Calculated properties

| Crystal | Space group | Case | Theory | Remark | Conduction-band effective mass [m₀] | lab value |
|---|---|---|---|---|---|---|
| Bi3O4Br | P4/mmm, #123 | - | vdW-DF3-opt2 | - | 0.25 | - |
| InGa2TeSe2 | - | sheet, +2% uniaxial strain in its plane, at right angles to a shortest lattice vector | r2SCAN meta-GGA | - | 0.17 | - |
| Hf2ZrSiS8 | P-42m, #111 | - | DFT (PBEsol) | - | 0.27 | - |
| anatase-type stannic oxide | - | fixed ZrO2 cell | r2SCAN+SOC | - | 0.21 | unstrained SnO2 (P42/mnm): electron mass 0.3 m_e (density-of-states) |
| strontium indate | Ama2, #40 | +1.5% (001) biaxial strain, out-of-plane dimension fixed | r2SCAN meta-GGA | - | 0.33 | - |
| C30H18 | C2/c | at 2 GPa | r2SCAN+D3(BJ) | - | 0.94 | - |
| Bi2SiN2O2 | P-3m1, #164 | - | HSEsol | doubtful | 4.06 | - |
| CuNCO | P21/m | -0.75% biaxial strain in the (001) plane | HSE06+D3 | - | 1.25 | - |
| LiIBr2 | R-3m, #166 | - | HSE06 hybrid DFT | - | 0.36 | - |
| Rb3TaTe4 | I-43m, #217 | +3.6% (001) biaxial strain | MS1 | - | 0.90 | - |
| niobium(V) oxide | P-1, #2 | under 8 GPa | DFT-LDA | - | 1.40 | Nb2O5 (phase not stated) at ambient pressure: electron mass 3 m_e (density-of-states) |
| CaMgMo2N6 | P1, #1 | -1% (010) biaxial strain | SCAN | - | 0.82 | - |
| TlAsP2S6 | P21 | - | DFT (PBEsol) | - | 0.44 | - |
| calcium orthostannate | Pbam, #55 | +3% (010) biaxial strain | PBEsol+D3(BJ) | - | 0.35 | - |
| C22H12N2O2S | P-1, #2 | under 3 GPa | HSE06+D3(BJ) | doubtful: the cell may not be fully relaxed | 3.63 | - |
| Tl2InBr4Cl | I4mm, #107 | - | MVS | - | 0.66 | - |